Task: estimate the r2SCAN result for an O atom (bonded to 2 In and 2 Ga; 2.98 Å from the defect) at interstitial H (charge +1; as a hydroxyl; nearest metals In at 2.4 Å, In at 2.6 Å, In at 2.7 Å, Zn at 2.7 Å and In at 3.1 Å) in a-InGaZnO (In:Ga:Zn = 4:1:1) (remark: such values missed their lab check; a learned potential made the glass).
Answer: C_Q(¹⁷O) 2.33 MHz and electric-field-gradient (EFG) asymmetry η 0.59

Q: What does harmonic transition-state theory on r²SCAN+rVV10//rev-vdW-DF2 give for the reaction Al(N(CH3)2)(CH3)* → Al(N(CH3)2)* + CH3* on Al/Sc-terminated Al3Sc(111) (remark: the same calculation in rev-vdW-DF2 missed its lab check on barriers)?
A: The log10 k_fwd (s⁻¹) at 200 °C is -0.8, the log10 k_fwd (s⁻¹) at 300 °C is 1.6, the log10 k_fwd (s⁻¹) at 400 °C is 3.3 and the base-10 logarithm of the per-site reverse rate constant in s⁻¹ at 300 °C and unit coverages is 5.7.

Q: What does r²SCAN+rVV10 give for wurtzite GaN with 50% Y on the cation sublattice (no applied stress, one SQS realization with cell contents Ga24Y24N48) (remark: this method missed its lab check)?
A: The ε_∞ perpendicular to c is 6.08 and the electronic dielectric constant along [0001] is 6.16.

Q: What does r2SCAN give for an O atom (bonded to 2 In, 1 Ga and 1 Zn; 3.40 Å from the defect) at an O vacancy holding one H (charge -1; as H on metal; the missing O was bonded to 2 In and 1 Zn; nearest metals Zn at 1.8 Å, In at 2.1 Å, In at 2.3 Å, In at 3.3 Å and In at 3.4 Å) in amorphous In-Ga-Zn oxide (In:Ga:Zn = 2:1:3) (remark: not checked against measurements; a learned potential made the glass; metals trap two of the electrons, and in HSE06 such forms are almost never as stable as charge +1; includes a lasting rearrangement of the glass; without the cell's charged background, about 0.2 eV higher per unit of positive charge; with the core hole its sign may differ)?
A: The initial-state O 1s binding energy relative to the average for oxygen in the defect-free film is 0.17 eV and the initial-state contribution to the O 1s binding energy shift, referenced to the same atom with no defect present is -0.13 eV.

Q: What does PBEsol give for N migration by the vacancy mechanism in 4H-SiC (P63mc) (path: the lowest for long-range travel within one plane, on C's site, paired with a vacancy of C, charge +2) (remark: a rival form or path lies close; the pair may not be bound; the supercell may bias an open shell's anisotropy; not checked against measurements)?
A: The lowest eigenvalue of the saddle-point elastic dipole tensor relative to the orientation-averaged ground state (positive for lattice expansion) is -7.4 eV, the middle principal value of the elastic dipole difference between the transition state and the orientational average of the ground state, positive for expansion is -0.6 eV and the largest principal value of the saddle-point elastic dipole tensor relative to the orientationally averaged ground-state dipole tensor (positive for lattice expansion) is 22.2 eV.

Q: What does r²SCAN-D4//ωB97X-D3(BJ) give for formation of a rearranged SiH2ClSiH2⁺ ion via e⁻ + Si2H5Cl → SiH2ClSiH2⁺ + H + 2e⁻ in the gas phase (parent molecule: chlorodisilane) (remark: not checked against measurements)?
A: The thermodynamic threshold energy at 0 K is 10.94 eV.

Task: estimate the rev-vdW-DF2 with spin-orbit coupling result for a 4-layer stack of WSe2 in AbA BcB AbA BaB stacking (sites lettered from the bottom, anions in capitals) (remark: not checked against measurements).
Answer: valence band edge E_v at the zone centre relative to the vacuum above the top surface -5.024 eV, layer 1 character of the valence-band maximum (bottom layer = 1) 12 %, layer 2 character of the valence-band maximum (bottom layer = 1) 48 %, layer 3 character of the valence-band maximum (bottom layer = 1) 34 %, layer 4 character of the valence-band maximum (bottom layer = 1) 6 % and CBM energy at 0.56 of the distance from Γ to K, referenced to the top-surface vacuum level -4.072 eV

Q: What does PBEsol give for the point defect Ag_i in zinc-blende Si0.5Ge0.5 (No. 216) (ordered alloy, at the energy minimum of the migration path) (remark: not checked against measurements)?
A: The relaxation volume ΔV_rel of the +1 charge state, Fermi energy at the valence band edge is 16.1 Å^3 and the relaxation volume in charge state +1 with the Fermi level at the conduction band minimum is 13.0 Å^3.